Calculated properties

* Ba₄Ta₂WO₁₂ in R3m, rhombohedral, at 300 K: DFT-r2SCAN phonon frequency below which 50% of the heat is carried 56 cm⁻¹, phonon frequency below which 90% of the heat is carried 296 cm⁻¹
* Ca3InP3 in Pnma, at 300 K: DFT-r2SCAN phonon frequency below which 50% of the heat is carried 47 cm⁻¹, phonon frequency below which 90% of the heat is carried 150 cm⁻¹
* Li₂O₂ (dilithium peroxide) in P-6m2, hexagonal, at 300 K: DFT-r2SCAN phonon frequency below which 50% of the heat is carried 158 cm⁻¹, phonon frequency below which 90% of the heat is carried 319 cm⁻¹
* Ba₅SrTe₆ in C2/m, monoclinic, at 600 K: r2SCAN+rVV10 phonon frequency below which 50% of the heat is carried 44 cm⁻¹, phonon frequency below which 90% of the heat is carried 76 cm⁻¹
* MnGaAlSe4 in I-4, at 300 K: r2SCAN+rVV10 phonon frequency below which 50% of the heat is carried 39 cm⁻¹, phonon frequency below which 90% of the heat is carried 84 cm⁻¹
* Ba2GeSe2S2 in P21/m, at 300 K: r2SCAN+rVV10 phonon frequency below which 50% of the heat is carried 32 cm⁻¹, phonon frequency below which 90% of the heat is carried 78 cm⁻¹
* Sm(OH)₂Cl in Pnma, orthorhombic, at 300 K: DFT-r2SCAN phonon frequency below which 50% of the heat is carried 59 cm⁻¹, phonon frequency below which 90% of the heat is carried 148 cm⁻¹
* Ba₂Co(AsO₄)₂ in P-1, triclinic, at 600 K: r2SCAN+U phonon frequency below which 50% of the heat is carried 42 cm⁻¹, phonon frequency below which 90% of the heat is carried 176 cm⁻¹
* Sr₂Zr₇O₁₆ in R-3, rhombohedral, at 600 K: DFT-r2SCAN phonon frequency below which 50% of the heat is carried 76 cm⁻¹, phonon frequency below which 90% of the heat is carried 167 cm⁻¹
* FeIn₂S₄ (iron diindium tetrasulfide) in I-42m, tetragonal, at 600 K: r2SCAN+rVV10 phonon frequency below which 50% of the heat is carried 39 cm⁻¹, phonon frequency below which 90% of the heat is carried 74 cm⁻¹
* TaVO₄ in C2/m, monoclinic, at 300 K: r2SCAN+U phonon frequency below which 50% of the heat is carried 67 cm⁻¹, phonon frequency below which 90% of the heat is carried 218 cm⁻¹
* SnGe₇ in P-43m, cubic, at 300 K: DFT-r2SCAN phonon frequency below which 50% of the heat is carried 46 cm⁻¹, phonon frequency below which 90% of the heat is carried 120 cm⁻¹
* double perovskite Y₂NiRuO₆, at 600 K: r2SCAN+U phonon frequency below which 50% of the heat is carried 66 cm⁻¹, phonon frequency below which 90% of the heat is carried 236 cm⁻¹
* KSnSb in P6₃mc, hexagonal, at 300 K: r2SCAN+rVV10 phonon frequency below which 50% of the heat is carried 34 cm⁻¹, phonon frequency below which 90% of the heat is carried 59 cm⁻¹
* NbS2Br2 in P-1, at 300 K: r2SCAN+rVV10 phonon frequency below which 50% of the heat is carried 44 cm⁻¹, phonon frequency below which 90% of the heat is carried 97 cm⁻¹
* InAl3(BO3)4 in R32, at 300 K: DFT-r2SCAN phonon frequency below which 50% of the heat is carried 96 cm⁻¹, phonon frequency below which 90% of the heat is carried 309 cm⁻¹
* high-temperature monoclinic chromic iodide, at 600 K: r2SCAN+U+rVV10 phonon frequency below which 50% of the heat is carried 32 cm⁻¹, phonon frequency below which 90% of the heat is carried 83 cm⁻¹
* SrCuF₄ in I4/mcm, tetragonal, at 300 K: DFT-r2SCAN phonon frequency below which 50% of the heat is carried 51 cm⁻¹, phonon frequency below which 90% of the heat is carried 150 cm⁻¹
* Ag2CdO4 in I41/amd, at 300 K: DFT-r2SCAN phonon frequency below which 50% of the heat is carried 80 cm⁻¹, phonon frequency below which 90% of the heat is carried 205 cm⁻¹
* V2SiO4 in Fd-3m, at 300 K: r2SCAN+U phonon frequency below which 50% of the heat is carried 109 cm⁻¹, phonon frequency below which 90% of the heat is carried 240 cm⁻¹
* Na₆MnO₄ in P6₃mc, hexagonal, at 300 K: r2SCAN+U phonon frequency below which 50% of the heat is carried 49 cm⁻¹, phonon frequency below which 90% of the heat is carried 182 cm⁻¹
* wurtzite gallium(III) antimonide in P6₃mc, hexagonal, at 300 K: r2SCAN+rVV10 phonon frequency below which 50% of the heat is carried 42 cm⁻¹, phonon frequency below which 90% of the heat is carried 84 cm⁻¹
* delafossite silver aluminium oxide in R-3m, rhombohedral, at 600 K: DFT-r2SCAN phonon frequency below which 50% of the heat is carried 137 cm⁻¹, phonon frequency below which 90% of the heat is carried 409 cm⁻¹
* ZrAsO4 in Cm, at 300 K: DFT-r2SCAN phonon frequency below which 50% of the heat is carried 59 cm⁻¹, phonon frequency below which 90% of the heat is carried 163 cm⁻¹
* Gd₂GeCl₂ in P-3m1, trigonal, at 600 K: r2SCAN+rVV10 phonon frequency below which 50% of the heat is carried 54 cm⁻¹, phonon frequency below which 90% of the heat is carried 108 cm⁻¹
* Co₂B (dicobalt boride) in I4/mcm, tetragonal, at 600 K: DFT-r2SCAN phonon frequency below which 50% of the heat is carried 106 cm⁻¹, phonon frequency below which 90% of the heat is carried 240 cm⁻¹
* A15 Ta₃Sn, at 300 K: DFT-r2SCAN phonon frequency below which 50% of the heat is carried 66 cm⁻¹, phonon frequency below which 90% of the heat is carried 135 cm⁻¹
* In3CrO6 in R-3, at 600 K: r2SCAN+U phonon frequency below which 50% of the heat is carried 56 cm⁻¹, phonon frequency below which 90% of the heat is carried 121 cm⁻¹
* MgZnS2 in Pmn21, at 300 K: DFT-r2SCAN phonon frequency below which 50% of the heat is carried 53 cm⁻¹, phonon frequency below which 90% of the heat is carried 133 cm⁻¹
* InAl4S7 in Pmn21, at 300 K: DFT-r2SCAN phonon frequency below which 50% of the heat is carried 32 cm⁻¹, phonon frequency below which 90% of the heat is carried 141 cm⁻¹
* Ba2Sr2Y2Cu6O13 in Fmm2, at 300 K: DFT-r2SCAN phonon frequency below which 50% of the heat is carried 62 cm⁻¹, phonon frequency below which 90% of the heat is carried 344 cm⁻¹
* Mn₂Pd₃O₈ in C2/m, monoclinic, at 300 K: r2SCAN+U phonon frequency below which 50% of the heat is carried 63 cm⁻¹, phonon frequency below which 90% of the heat is carried 149 cm⁻¹